## free-standing HfO₂ slab (parent phase: non-polar orthorhombic Pbcn, orientation: (001), cation layers: 4), Miller indices referred to a 4.9 × 5.7 × 5.2 Å cell, clean surface
r2SCAN+rVV10 results
remark: the same calculation in HSE06 missed its lab check; the k-mesh can miss a band edge
ionization energy (IE) from the bulk VBM to the mean vacuum level of the two faces: 7.69 eV

## vacuum-separated Hf₀.₅Zr₀.₅O₂ (111) slab containing 5 cation layers and constructed from the monoclinic structure (space group P21/c), Hf/Zr alternating plane by plane, after adsorption of 1 NH₃ per side per 49 Å² cell
r2SCAN+rVV10 results
remark: the same calculation in HSE06 missed its lab check; sensitive to the arrangement of H; the k-mesh can miss a band edge
ionization energy (IE) from the bulk VBM to the mean vacuum level of the two faces: 6.09 eV

## freestanding (111)-oriented film of cubic ZrO₂ (P4̄3m, 4 cation layers thick), clean surface, symmetry-constrained
one-shot HSE06 on r2SCAN+rVV10 orbitals and geometries results
remark: this method missed its lab check; keeps its phase only while its symmetry is held; the k-mesh can miss a band edge
ionization energy from the bulk VBM at the surface with the higher vacuum level: 8.36 eV
IE from the bulk valence band edge (lower-E_vac face): 8.30 eV